DFT results

According to r²SCAN, the Ni-Pd compound Ni₄Pd (space group Immm, orthorhombic) has a d(log moment)/d(log volume) of 0.64 and a bulk modulus (K) of 206 GPa.